First-principles data

| Crystal | Functional | Ideal work of separation [J/m^2] | Shortest distance across the interface [Å] | Potential step due to the interface dipole [eV] |
|---|---|---|---|---|
| Cu2HgGeS4(001) (I-42m) on a Ga2AsP(001) (P-4m2) [zincblende (100)] substrate | r2SCAN+rVV10 | 1.49 | 2.24 | -0.770 |